{"compound": "orthorhombic Ba5 Bi3 O11", "space_group": "No. 38", "method": "r2SCAN meta-GGA", "5d-projected local density of states at the Fermi level per eV per barium atom": 0.004, "6s-projected local density of states at the Fermi level per eV per bismuth atom": 0.038, "6p-projected local density of states at the Fermi level per eV per bismuth atom": 0.009, "2p-projected local density of states at the Fermi level per eV per oxygen atom": 0.029}
{"compound": "cubic Cu3 O12 Ti4", "space_group": "No. 204", "method": "r2SCAN meta-GGA", "3d-projected local density of states at the Fermi level per eV per copper atom": 0.52, "3d-projected local density of states at the Fermi level per eV per titanium atom": 0.20, "2p-projected local density of states at the Fermi level per eV per oxygen atom": 0.17}